First-principles data

C15 Be2Ta (at a pressure of 9 GPa) was studied in r²SCAN, where its unit-cell parameter a equals 6.405 Å, its mass density equals 10.06 g/cm3, its mean nearest-neighbour (NN) spacing equals 2.395 Å, its minimum first-shell distance around Be equals 2.265 Å, its maximum first-shell Be–neighbour separation r_max equals 2.265 Å and its relative change in volume ΔV/V_0 equals -4.669 %. In the lab, Be2Ta (Fd-3m) at ambient pressure shows a density of 8.95 g/cm³. In the lab, Be2Ta (MgCu2 type, Fd-3m) at ambient pressure shows a = 6.51 Å.
Mo1 W1 in Cmmm (ε_biax = +2.4% in the (100) plane) was studied in r²SCAN, where its V/N equals 16.3 Å³/atom.
MgZn5Se6 in P3m1 was studied in HSE06@PBE, where its theoretical E_g equals 2.62 eV.
Within PBE, C1 Ge1 Si1 Sn1 in Pmm2 is found to have a V/N of 18.5 Å³/atom.
Al1 Ga1 O3 in Pm-3m was studied in r²SCAN, where its ΔE_f equals -1.69 eV/atom.
L12 CuPt3 in Pm-3m was studied in PBEsol, where its DOS near E_F (about ±0.2 eV) equals 0.812 states/eV per atom, its G_VRH equals 83.08 GPa, its Young's modulus E in the Hill approximation equals 224.9 GPa, its elastic stiffness constant C11 equals 328.9 GPa, its elastic stiffness constant C12 equals 218.6 GPa and its elastic stiffness constant C44 equals 109.3 GPa.
Within PET-OMAD-S (machine-learned potential), Bi2 Ga2 In1 Sb1 in P3m1 (+1.5% biaxial strain parallel to (0001), zero out-of-plane strain) is found to have a strain energy of 4.209 meV/atom and an avg. in-plane stress (+ = tension) of 1.344 GPa.
B2 Fe5 P1 in I4/mcm (ε_biax = +3% in the (001) plane) was studied in PBEsol, where its theoretical E_g equals 0.00 eV.
Within r²SCAN, Nb2W2As3P5 in Cm (+1% uniaxial strain along [010]) is found to have a theoretical E_g of 0.00 eV.
Within revPBE, Co1 Fe2 Si1 in P4/mmm is found to have a theoretical E_g of 0.00 eV.
Within PBE, O6 S1 W1 in P4/mmm is found to have a V/N of 12.7 Å³/atom.
Within vdW-DF-cx, Al2 Bi1 Ru1 S6 in R3 (at a pressure of 5 GPa) is found to have a V/N of 18.3 Å³/atom.